Sn(NMe2)4 adsorbed on hydroxylated bixbyite In2O3(111), with 3.4 bridging OH per nm², coverage 0.56 per nm², intact by HSE06-D3//r2SCAN+rVV10 (remark: not checked against measurements; a bond of the surface opens) -> binding energy to the surface (negative if bound) -2.13 eV
CH2CHCH2 on the Si-terminated RhSi(011) surface (MnP type, axes b < a < c) with a precoverage of 6.3 Cl per nm², periodic surface cell of 1.58 square nanometres by rev-vdW-DF2 -> minimum adsorbate–surface C–Rh distance 2.44 Å, minimum adsorbate–surface C–Si distance 1.94 Å, maximum C–H bond distance in the adsorbate 1.10 Å, d_max(C-C) within the adsorbate 1.47 Å
reaction MoH2Cp2* + H* → MoH2(Cp)* + CpH* on Mo(111) by harmonic transition-state theory on rev-vdW-DF2 (remark: this method missed its lab check on barriers; an adsorbate's ring lies on the surface, and has nearly left its metal; the saddle is only one stage's, and another may be higher; the barrier may be far too high, as the path may not begin at the reactant's lowest pose; DFT didn't follow the whole path) -> log10 k_fwd (s⁻¹ per site, unit coverages) at 200 °C -6.2, log10 k_fwd (s⁻¹ per site, unit coverages) at 300 °C -2.8, log10 k_fwd (s⁻¹ per site, unit coverages) at 400 °C -0.5
Cl diffusion along the Σ7(321)[-111] STGB in fcc Rh by DFT-r2SCAN (remark: this method missed its lab check) -> substitutional Cl energy relative to the most stable Cl site there 0.00 eV, E(Cl_Rh + V_Rh pair) − E(most stable Cl state there) 0.14 eV, relative stability of the Cl interstitial/interstitialcy (energy above the lowest-energy Cl state there) 1.40 eV
tetragonal SrTiO3 (I4/mcm), Tc on Ti's site, net spin 3 μB at charge 0 and 2 μB at charge -1 by DFT-HSE06 (remark: depends on the cell's size; may include a distortion of the host itself; such energies were too low in their lab check) -> vertical excitation energy from the defect level to the CBM, initial charge state -1 0.77 eV, vertical transition energy for radiative hole capture, initial charge state -1 2.58 eV
one F atom replacing one O atom in amorphous Ga-Zn oxide (Ga:Zn atomic ratio 1:2), where the host O had one 1.85 Å bond to Ga and three bonds to Zn of 1.97, 2.02 and 2.12 Å by HSE06 (relaxed in HSE06) (remark: a learned potential made the glass; not checked against measurements; one site in one model) -> Fermi level, counted upwards from the conduction band minimum, at which the ion takes two electrons and parts into a neutral O vacancy and a distant ion (charge +1) 0.22 eV
a shorted capacitor of polar (Pca21) ZrO2 (001) between Ti(0001) electrodes, 8 cation planes thick, hcp Ti strained to fit the film, abrupt single-domain model, polarization counted from cubic fluorite by PBEsol with a finer k-mesh on r2SCAN+rVV10 geometries (remark: the same calculation in HSE06 missed its lab check; the film became distorted at an interface) -> electron injection barrier at the electrode from which the polarization points away 0.66 eV, electron Schottky barrier height with polarization pointing toward the interface 0.36 eV
monoclinic HfO2, Lu_Hf-Al_Hf complex, charge -1, spin 1/2, about C1 symmetry, nucleus: O with 3 Hf at 2.10 to 2.15 Å and 1 O at 2.18 Å, 2.18 Å from the atom with the most spin by DFT-HSE06 (remark: this charge is never the stable one) -> isotropic hyperfine parameter a for ¹⁷O -70.4 MHz, axial component of the ¹⁷O hyperfine tensor, (A∥ − A_iso)/2 -67.4 MHz, eQV_zz/h at the ¹⁷O nucleus -5.70 MHz, nuclear quadrupole coupling asymmetry η 0.27, local spin population from Voronoi analysis 0.407 electrons, l = 0 projected spin population in the atom's PAW sphere 0.011 electrons
adsorbed SiHI2 on Si-terminated NbSi2(10-12) carrying 9.1 pre-adsorbed Cl per nm², periodic surface cell of 1.53 square nanometres by r2SCAN+rVV10//rev-vdW-DF2 (remark: the same calculation in rev-vdW-DF2 missed its lab check on clean surfaces; the surface itself rearranges; the layer rearranges into a higher form than its reference, and a lower one may exist; the layer has a lower arrangement that the search missed; the search may have missed a lower arrangement of the layer; may include a further rebuilding of the surface) -> ΔE_f (vs. HI(g), SiH4(g), H2(g)) -1.46 eV
extra Rh atom in phosphosilicate glass with one P to eight Si, Fermi level in the centre of the gap by PBEsol on r2SCAN geometries (remark: not checked against measurements; the glass is a bond-switching model) -> energetically favored charge state 0.00 e
water-induced Si–O bond rupture facilitated by aqueous H3PO4 in the organosilicate low-k model compound Si(CH3)(OH)2-OH, microsolvated by 3 extra waters, 1 mol/L etchant, associative route by ωB97M-V/C-PCM//B3LYP-D4 (remark: this method missed its lab check; in ωB97M-V/SMD it lies below a neighboring minimum, so is no barrier from that side) -> ΔG(separated reactants → TS1) for Si-O formation with 2 H transfers at 25 °C 80.1 kJ mol⁻¹
the reactant complex of the gas-phase ligand exchange Pt(CH3)3Cp + AlCl3 → Pt(CH3)3Cl + AlCpCl2, singlet by ωB97X-D3(BJ) -> length of the Pt–C bond that is cleaved in the reaction 2.35 Å, MBO(Pt–C) for the bond broken during the reaction 1.13, length of the Al–Cl bond that is cleaved in the reaction 2.10 Å, MBO(Al–Cl) for the bond broken during the reaction 1.16, separation of the platinum and chlorine atoms between which the reaction forms a bond 5.28 Å, Mayer bond order of the Pt–Cl bond formed in the reaction 0.00
the gas-phase ligand exchange RuOF4 + AlI3 → RuOF3I + AlFI2 by transition-state theory with Eckart tunneling on PW6B95-D3(BJ)//ωB97X-D3(BJ) (remark: not checked against measurements; in ωB97M-V at 300 °C it's limited by collisions, so only an upper bound; overstated, as the saddle lies below the reactants) -> log10 rate constant (cm3 molecule-1 s-1, 100 °C, high-P limit) -9.7, log10 rate constant (cm3 molecule-1 s-1, 200 °C, high-P limit) -9.7, log10 rate constant (cm3 molecule-1 s-1, 300 °C, high-P limit) -9.6, log10 rate constant (cm3 molecule-1 s-1, 400 °C, high-P limit) -9.6
InN(0001) surface with hydrogen adatoms, reaction Al(CH3)3(g) + H* → Al(CH3)2* + CH4(g) (exchange with a surface group; the molecule's C atom bonds to the surface group's H atom, and the rest of the molecule stays on the surface) at a surface In atom, H adatoms at 0.75 per surface atom, 1.30 nm² cell by r2SCAN+rVV10 (remark: a carrier lies partly on the slab's underside) -> zero-point energy correction to the activation energy from the adsorbed state -0.04 eV, zero-point vibrational energy (ZPVE) correction to the TS energy, relative to the separated reactants 0.02 eV, ΔZPE_ads before reaction 0.06 eV
methylated silica glass (SiCOH) with three Si atoms per methyl group (simulation cell Si30C10O55H30), reaction Si-O + CH3OH → Si-OCH3 + H-O of one molecule with one Si-O bond, one bond selected for low E_TS, r = 1.63 Å, CN(attacked Si) = 4 O, CN(leaving O) = 2 Si, θ(Si–O–Si) = 126° by PBE0-D3(BJ) on r2SCAN+rVV10 geometries (remark: the same calculation in r2SCAN+rVV10 missed its lab check on reaction energies; the glass is a bond-switching model) -> E(product) − E(empty glass) − E(free molecule) -0.30 eV
Si2H6* dissociation into SiH3SiH2* and H* on the Si-terminated (112) surface of tetragonal MoSi2 with 8.1 preadsorbed Cl atoms per nm², periodic surface cell of 1.24 square nanometres by rev-vdW-DF2 (remark: this method missed its lab check on clean surfaces' barriers; the layer has a lower arrangement that the search missed; the saddle has no imaginary mode on a rigid slab; the surface itself rearranges; the layer rearranges into a higher form than its reference, and a lower one may exist; may include a further rebuilding of the surface) -> transition-state level on the energy profile, with the gas-phase reactant as zero 0.38 eV, transition-state energy relative to that on the clean surface, both referenced to the gas phase 0.36 eV
O vacancy near the interface of amorphous Al2O3 on monolayer MoS2, site with bonds to 3 Al in the amorphous Al2O3 layer, 4.4 Å from interface 1, E_F at the top of the monolayer MoS2 valence band, with respect to O2 molecules by HISS (remark: one site in one model; not converged with the cell's size; not checked against measurements) -> defect formation energy E_f for q = +1 4.39 eV, defect formation energy E_f for q = 0 7.08 eV
a-SiO2 with OH coverage of 4.1 nm⁻², C atom (bonded to 2 H, O and C; one of 4 alike) of intact adsorbed Hf(OEt)4, areal coverage of 0.34 per square nanometer by HSE06 ΔSCF on r2SCAN+rVV10 geometries (remark: its lab check passed, but had no case like this; one small patch, and a learned potential made the glass; the surface is metastable, as it has a lower form; at best metastable, as a reacted form is lower) -> binding energy E_b of the carbon 1s level with respect to the vacuum level of the surface without adsorbates (calibrated to one measured line) 291.89 eV
OsAl (Pm-3m, No. 221), freestanding 0.64-nm-thick (110)-oriented thin film, number of atomic layers: 3, T: 300 K, transport axis: [001] by PBEsol on rescaled r2SCAN geometries (remark: not checked against measurements) -> width-normalized ballistic conductance at ΔE_F = -0.2 eV 8.95 G₀/nm, width-normalized ballistic conductance at ΔE_F = -0.1 eV 8.92 G₀/nm, width-normalized ballistic conductance at ΔE_F = +0.1 eV 10.0 G₀/nm, width-normalized ballistic conductance at ΔE_F = +0.2 eV 7.93 G₀/nm
the reaction Cu(P(CH3)3)Cp(g) + 1/2 CH3CH(CH3)OH(g) → Cu(s) + CpH(g) + P(CH3)3(g) + 1/2 CH3C(CH3)O(g) by ωB97M-V with measured sublimation enthalpies (remark: this method missed its lab check) -> reaction enthalpy ΔH at T = 298 K 0.06 eV
wurtzite ZnO (P6_3mc, No. 186), Mn_Zn center, charge 0, spin 5/2, about C3v symmetry, nucleus: Zn with 4 O at 1.97 to 1.98 Å, 3.22 Å from the atom with the most spin, mean of 3 alike by DFT-HSE06 (remark: the isotropic part lacks core polarization) -> ⁶⁷Zn A-tensor principal value closest to zero 0.22 MHz, zinc-67 hyperfine interaction along the principal axis of intermediate coupling strength 0.36 MHz, ⁶⁷Zn HFC tensor eigenvalue of greatest magnitude 0.68 MHz
bare Si0.5Ge0.5(100), with buckled dimers (p(2×2)), one impact of a neutral 15 eV Ar atom, incident along the normal, aimed at a point 0.1 Å from the highest Si atom, on a line that passes 0.10 Å from Si 0.9 Å below the top and 1.97 Å from Ge 3.1 Å below the top, slab at 0 K by r2SCAN molecular dynamics (remark: not checked against measurements; one trajectory, not a mean) -> kinetic energy of the reflected argon atom 1.98 eV, ratio of outgoing to incoming kinetic energy for scattered argon 13.2 %, θ_f (scattered Ar, from normal) 35 °, change in flight direction of the Ar projectile on reflection 145 °
Si2N2O (Cmc21), Al on Si's site next to interstitial H, in its lowest form at each charge by DFT-r2SCAN (remark: not checked against measurements) -> defect relaxation volume for q = 0 4.3 Å3, rate of change of formation energy with (001) in-plane biaxial tensile strain at charge 0 -61 meV/%, ∂E_form/∂ε for [100] uniaxial loading with free lateral relaxation, tensile strain positive, charge 0 -31 meV/%
saddle point for the gas-phase SiHCl3 + PH3 → PH2SiCl3 + H2 protonolysis reaction, S = 0 pathway by ωB97X-D3(BJ) -> abs(ν_imag) 1642 cm⁻¹, internuclear distance R(H–P) of the additional bond between the two reactant fragments 2.16 Å, H–P Mayer BO (additional inter-reactant bond) 0.14, Hirshfeld partial charge summed over the first reactant's atoms -0.22 e